Computed values

formula & system & theory & remark & result \\
\hline
OH-terminated m-HfO$_2$($\bar{1}$11) (terminal OH: 2.3 nm⁻², bridging OH: 2.3 nm⁻²) & surface O atom (bonded to 3 Hf, and to Hf of the adsorbate; 1.1 Å below the adsorbate-free surface's top heavy atom) beside the adsorbed product of the step O-H* + HfCp(NMe2)3 → O-Hf(C5H5)(NMe2)2* + HNMe2, coverage 0.76 per nm² & PBEsol ΔSCF on r2SCAN+rVV10 geometries & its lab check passed, but had no case like this; the product may have lower forms & core-level O 1s binding energy (from the vacuum level of the adsorbate-free surface, calibrated to one measured line) 535.29 eV; core-level O 1s binding-energy shift (relative to the substrate's own line) -0.06 eV \\
α-cristobalite SiO2(101) with 4.9 single silanols per nm² & surface O atom (bonded to Si, and to Hf of the adsorbate; 0.3 Å below the adsorbate-free surface's top heavy atom) beside the adsorbed product of the step O-Hf(NEtMe)3* → O-Hf(NEtMe)(NMeCHMe)* + HNEtMe (earlier: Hf(NEtMe)4 binds at O-H and loses NEtMe as HNEtMe), coverage 0.61 per nm² & PBEsol ΔSCF on r2SCAN+rVV10 geometries & its lab check passed, but had no case like this; the product may have lower forms & core-level O 1s binding energy (from the vacuum level of the adsorbate-free surface, calibrated to one measured line) 536.34 eV; core-level O 1s binding-energy shift (relative to the substrate's own line) -1.60 eV \\
Ru(0001), with a quarter layer of O in hcp hollows (2×2) & surface O atom (bonded to 3 Ru, and to Ti of the adsorbate; 0.4 Å above the adsorbate-free surface's top heavy atom; one of 2 alike) beside the adsorbed product of the step TiCl4 → TiCl3* + Cl*, coverage 0.99 per nm² & PBEsol ΔSCF on r2SCAN+rVV10 geometries & its lab check passed, but had no case like this; the product may have lower forms & core-level O 1s binding energy (from the Fermi level, calibrated to one measured line) 530.46 eV \\
Si(100)-2×1 surface saturated with H–Si–Si–OH dimers, all oriented the same way within a row & O atom (in a molecule with no bond to the surface; bonded to H and C; accepting an H bond from O, donating an H bond to O) of intact adsorbed EtOH, coverage 0.85 per nm² & HSE06 ΔSCF on r2SCAN+rVV10 geometries & - & core-level O 1s binding energy (from the vacuum level of the adsorbate-free surface, calibrated to one measured line) 537.13 eV \\